DFT results

Q: What does rMS-RPBEl give for K4H3F (space group I4/mmm)?
A: The harmonic mean of the directional hole effective masses is 1.451 m_e.

Task: estimate the PBEsol result for a (100) slab of intermetallic Ba2SnBi2 (space group Cmc21) (9.4 Å thick film).
Answer: conduction band minimum below the vacuum level 2.57 eV

Q: What does BEEF-vdW give for intermetallic Nb2PtGa3 (space group P63/mmc) (remark: doubtful: it includes the strain energy of another functional's geometry)?
A: The enthalpy of formation is -0.44 eV/atom.

Task: estimate the r2SCAN result for a neutral Sn vacancy in Ti4InSnC2 (space group P-6m2) (32-atom cell, from the pure elements).
Answer: E_form 1.76 eV

Q: What does r2SCAN give for Bi substituting for Mg in MgSc2MoO6 (space group R3) (1 in 4)?
A: The total spin moment per cell is 9 μB and the maximum local spin moment is 1.786 μB.

Q: What does LDA give for Pb_Sb (site 2 of 3) in ScSb3Se3Te3 (space group Cm) (1 out of 9)?
A: The calculated largest spacing between adjacent energy levels near the Fermi level is 0.350 eV and the calculated ε(lowest unoccupied) − ε(highest occupied) is 0.000 eV.

Q: What does r2SCAN+SOC give for intermetallic Ba5Ag (space group P4/mmm)?
A: The average volume per atom is 54.6 Å3/atom.

Q: What does SOGGA give for neutral V_Pt (next to 9 Pt and 3 W) in intermetallic WPt5 (space group R32) (supercell of 24 atoms)?
A: The DOS near EF (about ±0.4 eV) is 0.833 states/eV per atom.